Simulation summary

With HSE06, as a correction to r2SCAN+rVV10, we obtain for a (110) slab of B3 beryllium sulfide (atoms: as cut) an IP_HSE06 of 6.13 eV and an electron affinity (EA) from the HSE06 hybrid functional of 2.05 eV.